DFT results

We ran r2SCAN on an O atom (bonded to 2 In and 1 Ga; 3.28 Å from the defect) at an O vacancy holding two H (charge 0; as two H on metals; the missing O was bonded to 2 In, 1 Ga and 1 Zn; nearest metals In at 2.1 Å, Zn at 2.2 Å, Ga at 2.3 Å, In at 2.6 Å and Zn at 3.0 Å) in amorphous InGaZnO4 (remark: not checked against measurements; a learned potential made the glass; with the core hole its sign may differ) and found that its O 1s binding energy shift in the initial-state approximation, relative to the O mean in the pristine film is 0.24 eV and its ΔEB(O 1s, initial state) with respect to the same site in the defect-free cell is 0.12 eV.